Simulation summary

| Formula | System | Method | Remark | Stable charge state across the a-InGaZnO₄ band gap [e] |
|---|---|---|---|---|
| Si replacing Ga, plus added H, near the interface of an amorphous Al₂O₃ layer on amorphous InGaZnO₄ | 2.1 Å into the amorphous InGaZnO4 from interface 1 | HISS | one site in one model; shallow levels aren't counted | 2 |
| O-deficient site (V_O) with added F close to the a-HfO₂/a-InGaZnO₄ interface | 2.4 Å into the amorphous InGaZnO4 from interface 1 | HSE06 | one site in one model; shallow levels aren't counted; includes a wider rearrangement of the stack | 1 |
| vacant O site near the boundary between non-crystalline SiO₂ and non-crystalline InGaZnO₄ (model 2) | 4.4 Å into the amorphous InGaZnO4 from interface 2, at a site bonded to 1 Ga + 1 In + 1 Zn | HSE06 | one site in one model; shallow levels aren't counted; the defect moves or rebonds away from this site; a lower structure may be missing | 2 |